Crystal; Case; Method; Remark; Anion vertical electron detachment energy (VEDE) [eV]
gaseous VEt4; name: tetraethylvanadium; B2GP-PLYP-D3(BJ)//ωB97X-D3(BJ); "not checked against measurements; spin-contaminated"; 1.62